Computed values

In experiments on undoped YVO4 (I41/amd), the optical gap is 4.0 eV (approximate absorption edge). Calculations on a Sb-for-vanadium substitution (Sb_V) in scheelite-type YVO4 [I4_1/a] (substitution level 1/4) with HSE06 yield a calculated max. energy gap near E_F of 4.466 eV and a calculated E_gap (HOMO-LUMO) of 4.466 eV. Calculations on Rb13Ba2Au5Br10 [P1] (close dopant pair) with HSE06 yield a calculated max. energy gap near E_F of 3.045 eV and a calculated E_gap (HOMO-LUMO) of 0.000 eV. Calculations on an Au-for-Mg substitution (Au_Mg) in Mg2AgInSe4 [I-42m] (x_Au = 25%) with SCAN yield a calculated max. energy gap near E_F of 0.819 eV and a calculated E_gap (HOMO-LUMO) of 0.000 eV. With HSE06, we obtain for an Ag-for-Sr substitution (Ag_Sr) in SrPb3Te4 [Cmmm] (substitution level 1/4) a calculated max. energy gap near E_F of 1.284 eV and a calculated E_gap (HOMO-LUMO) of 0.000 eV.